According to RPBE on rescaled r²SCAN geometries, cleavage through a sheet of interstitial N in the (111) plane of cubic Ir [Fm-3m] (nitrogen sheet concentration 3.91/nm², equivalent to 1 in every 4 primitive planar cells, neutral supercell, split at an interlayer distance of 2.22 Å) (remark: not checked against measurements) has a change in relaxed work of separation per N atom (bulk-to-surface segregation energy, negative if embrittling) of -2.95 eV, a relative change in relaxed cleavage energy compared with the pristine crystal of -43.5 % and a relaxed cleavage energy (sum over both faces) of 2.35 J m⁻².